Calculated properties

Zr5VC2N4 (P-6m2) | HSE06 (remark: doubtful: it includes the strain energy of another functional's geometry) | enthalpy of formation: -1.26 eV/atom
BeZn4SeTe4 (R3m) | AM05 (remark: doubtful: it includes the strain energy of another functional's geometry) | enthalpy of formation: -0.42 eV/atom
Zr2Ta2Rh (I4/mmm) | r2SCAN+D3(BJ)-ATM | enthalpy of formation: -0.34 eV/atom
BaAg2Sn3 (P6/mmm) | r2SCAN+D3(BJ)-ATM | enthalpy of formation: -0.30 eV/atom
TiCu2Ga (F-43m) | SevenNet-0 (machine-learned potential) | enthalpy of formation: -0.18 eV/atom
Ca2In2I3Cl3 (Cm) | vdW-DF-cx | enthalpy of formation: -1.83 eV/atom
WRu2Cu (Fm-3m) | vdW-DF2 (remark: doubtful: it includes the strain energy of another functional's geometry) | enthalpy of formation: 0.16 eV/atom
Mg3RhGa2 (Immm) | optB86b-vdW (remark: doubtful: it includes the strain energy of another functional's geometry) | enthalpy of formation: -0.34 eV/atom
Li2SiTeO6 (R3) | LDA (remark: doubtful: it includes the strain energy of another functional's geometry) | enthalpy of formation: -2.27 eV/atom
Mg4ZnO5 (I4/m) | r2SCAN+D3(BJ) | enthalpy of formation: -2.75 eV/atom
TiTa2N (P4/nmm) | WC (remark: doubtful: it includes the strain energy of another functional's geometry) | enthalpy of formation: -0.99 eV/atom
Hg5Se3Te2 (R3m) | LDA (remark: doubtful: it includes the strain energy of another functional's geometry) | enthalpy of formation: -0.15 eV/atom
Al5Ga (Cmmm) | vdW-DF-C09 (remark: doubtful: it includes the strain energy of another functional's geometry) | enthalpy of formation: 0.01 eV/atom
Ti3CuZn2 (P4mm) | PBEsol | enthalpy of formation: -0.17 eV/atom
NiAsS4 (C2/m) | rev-vdW-DF2 (remark: doubtful: it includes the strain energy of another functional's geometry) | enthalpy of formation: -0.22 eV/atom
Ti2PdSb3 (P-4m2) | HSE06 | enthalpy of formation: -0.49 eV/atom
TiNbSi2 (Immm) | AM05 (remark: doubtful: it includes the strain energy of another functional's geometry) | enthalpy of formation: -0.57 eV/atom
Ti2WAu (Ama2) | r2SCAN | enthalpy of formation: -0.20 eV/atom
Ag2HgSnS2TeSe (Cm) | optPBE-vdW | enthalpy of formation: -0.21 eV/atom
NaBZrO4 (I-4) | RPA@r2SCAN | enthalpy of formation: -2.79 eV/atom
SrRu2Si2 (I4/mmm) | PET-OMAD-S (machine-learned potential) | enthalpy of formation: -0.69 eV/atom
Cd5S3SeTe (R3m) | HSE06 (remark: doubtful: it includes the strain energy of another functional's geometry) | enthalpy of formation: -0.68 eV/atom
Cu7P (Fm-3m) | MS2 (remark: doubtful: it includes the strain energy of another functional's geometry) | enthalpy of formation: 0.05 eV/atom
Cs3BO3 (P63/m) | MACE-MPA-0 (machine-learned potential) | enthalpy of formation: -2.01 eV/atom